Calculated properties

Ag2In2Se3Te [No. 5] by HSE06 => calculated bandgap energy 0.91 eV
ZnAl2GeN4 [No. 121] by DD-RSH-CAM => calculated bandgap energy 4.95 eV
ZrCu4Sn [F-43m] by HSE06 => calculated bandgap energy 0.00 eV
ZnSe [No. 136] by HSE12s => calculated bandgap energy 2.74 eV [measured: ZnSe (cubic, F-43m): band gap = 2.8 eV]
ZrNbN2 [No. 123], +1.12% shear strain between [110] and [001] by WC => calculated bandgap energy 0.00 eV
Al4Sb3Se [No. 25] by LDA => calculated bandgap energy 0.00 eV
MgTaRh2 [No. 139] by OFR2 => calculated bandgap energy 0.00 eV
Ga3Al2BP6 [No. 156] by HSE06 => calculated bandgap energy 1.50 eV
Ga3Al2N4Sb [No. 160] by HISS => calculated bandgap energy 0.00 eV
Sc5Co4Pt [No. 123] by HSE06 => calculated bandgap energy 0.00 eV
ZnAu3 [No. 221] by LDA => calculated bandgap energy 0.00 eV
PbGe3 [R-3m], on the lattice of SnGe3 by r²SCAN => calculated bandgap energy 0.00 eV
PdSe2 [No. 205], +2.25% biaxial strain in the (001) plane by PBEsol => calculated bandgap energy 0.00 eV [measured: unstrained PdSe2 (Pbca): band gap = 0.4 eV (thermal gap)]
Cu3SbSe4 [No. 121] by HISS (remark: doubtful) => calculated bandgap energy 0.80 eV [measured: band gap = 0.31 eV (300 K, reported gaps scatter widely, probably defects, absorption)]
Ga2S2Te [No. 109] by GW (G0W0 from HSE06) => calculated bandgap energy 3.76 eV
GeBi2Te4 [No. 166], -0.75% uniaxial strain along [1-100] by vdW-DF3-opt1 => calculated bandgap energy 0.64 eV [measured: unstrained GeBi2Te4 (R-3m): band gap = 0.23 eV]
RuNi8 [I4/mmm] by HLE17 => calculated bandgap energy 0.00 eV
WSeCl4 [No. 2], on the lattice of WSCl4 by HSE06+D3(BJ) => calculated bandgap energy 2.25 eV
Pt3Al [Pm-3m] by HSE06 => calculated bandgap energy 0.00 eV
C3GeSi6 [R3m] by HSE06 => calculated bandgap energy 0.00 eV
InGaAl2N4 [No. 111], at 10 GPa by HSE06 => calculated bandgap energy 3.45 eV
KCl2F [No. 123], on the lattice of RbCl2F by HSE06 => calculated bandgap energy 3.89 eV
VPtAl [F-43m], on the lattice of TaPtAl by HSE06 (remark: doubtful) => calculated bandgap energy 0.77 eV
CaMnCl6 [No. 5] by LDA => calculated bandgap energy 1.26 eV